crystal; space group; case; functional; remark; substitution energy E_sub [eV]
Cu11Ga3; Pm; In incorporated on the Ga sublattice (site 1 of 2), 1 out of 6; DFT-r2SCAN; -; 0.59
MoP3TaW; R3; Cr incorporated on the W sublattice, 1 out of 4; DFT-r2SCAN; -; 0.46
3R-niobium diselenide; R3m; S incorporated on the Se sublattice (site 1 of 2), 1 out of 32; HSE06+D3(BJ); doubtful: the cells may differ in a second way, such as a distortion that only some of them made, so their differences needn't come from the stated change; -0.85
AlHf3N; Cmcm; In incorporated on the Al sublattice, 1 out of 6; DFT-r2SCAN; -; 0.54
Chevrel-phase Mo3Te4; -; P incorporated on the Te sublattice (3-fold site), 1 out of 16; DFT-HSE06; -; 1.06
Ge2NiPtTi2; P-4m2; Si incorporated on the Ge sublattice, 1 out of 8; BEEF-vdW; doubtful: it includes the strain energy of another functional's geometry; -0.24
BiNSr3; Pm-3m; S incorporated on the N sublattice, 1 out of 7; PBEsol+D3; doubtful: it includes the strain energy of another functional's geometry; -1.39
AsLa4Te3; Cmmm; Cl incorporated on the Te sublattice (site 2 of 2), 1 out of 12; DFT-r2SCAN; -; 0.11
magnesium orthogermanate (Mg2GeO4); I4_1/amd; Ti incorporated on the Mg sublattice, 1 out of 8; DFT-r2SCAN; -; 1.64
L12 GeNi3; -; Re incorporated on the Ni sublattice, 1 out of 24; DFT-PBEsol; -; 1.79
Ag5Cu2; R-3m; In incorporated on the Ag sublattice (site 1 of 3), 1 out of 20; DFT-PBEsol; doubtful; -0.32
Ir3La2Si4Ti; C222; Zn incorporated on the Si sublattice (site 2 of 3), 1 out of 12; r²SCAN+SOC; doubtful: it includes the strain energy of another functional's geometry; 1.19
PtRh2Y; C2/m; Co incorporated on the Pt sublattice (site 1 of 2), 1 out of 9; SevenNet-0 (machine-learned potential); -; 1.02
Si4Ta3Ti3; C2; Sb incorporated on the Si sublattice (site 3 of 3), 1 out of 12; DFT-HSE06; doubtful: it includes the strain energy of another functional's geometry; 2.10
Ni3Pt2; I4/mmm; Ga incorporated on the Pt sublattice, 1 out of 10; DFT-r2SCAN; -; -1.10
beta1-Cu3Al; Fm-3m; Au substituting for Al, 1 in 8; r²SCAN+rVV10; doubtful; 0.87